Simulation summary

With r²SCAN+U, we obtain for Ra2YWO6 (R-3m) a maximum integrated spin magnetization within an atomic sphere of 0.45 μ_B.

With DFT (r2SCAN), we obtain for Cr2FeC2 (Cmcm) a maximum integrated spin magnetization within an atomic sphere of 1.94 μ_B.

Calculations on Co2GaAl (P4/mmm) with DFT (r2SCAN) yield a maximum integrated spin magnetization within an atomic sphere of 0.64 μ_B.

Calculations on CeYTe3 (Cmcm) with r²SCAN+rVV10 yield a maximum integrated spin magnetization within an atomic sphere of 1.03 μ_B.

Calculations on ZnCoO(PO4) (P-1) with r²SCAN+U yield a maximum integrated spin magnetization within an atomic sphere of 2.92 μ_B.

With r²SCAN+U+rVV10, we obtain for SrPbMnBr6 (P-31c) a maximum integrated spin magnetization within an atomic sphere of 4.56 μ_B.

Calculations on ScFeGa5 (P4/mmm) with DFT (r2SCAN) yield a maximum integrated spin magnetization within an atomic sphere of 1.98 μ_B.

Calculations on CoNi4Zn (P4/mmm) with DFT (r2SCAN) yield a maximum integrated spin magnetization within an atomic sphere of 2.02 μ_B.